Compound  System  Method  ν_min(F) (lowest of 3 modes, fixed host) [cm⁻¹]  Second lowest of the three F normal-mode frequencies in a rigid host [cm⁻¹]  F vib. freq. (fixed host, max. of 3 modes) [cm⁻¹]
subsurface interstitial F under the N-terminated ε-TaN(10-11) surface  the most weakly bound atom of an adsorbed layer of 4.8 F atoms/nm² (4 per cell), with the others left on the surface, most stable site 2.15 to 4.3 Å deep  rev-vdW-DF2  498  518  535